Formula	Symmetry	Method	Volume per atom [Å^3/atom]
TaNb₂CN₂	Immm, orthorhombic	GGA-PBEsol	10.7